Simulation summary

We ran LDA on Ta2NbIn2S6 (C2) and found that its density of states within about 0.4 eV of the Fermi level is 0.267 states/eV per atom.